DFT results

With r²SCAN+rVV10, we obtain for the (001) face of SrSnS$_{2}$ (strontium tin sulfide) (P2$_{1}$/c) (top layer S, then Sn, from the bulk band edges) an electron affinity of 2.75 eV.